First-principles data

| Crystal | Space group | Case | Method | Result |
|---|---|---|---|---|
| PdGa2S4 | C2/m | on the lattice of FeGa2S4 | rVV10 | lowest q = 0 optical phonon frequency ν_opt (minus sign if imaginary) 35.32 1/cm |
| rhombohedral dimolybdenum trioxide | R-3c, rhombohedral | - | vdW-DF2 | density of states within about 0.4 eV of the Fermi energy 0.181 states/eV per atom |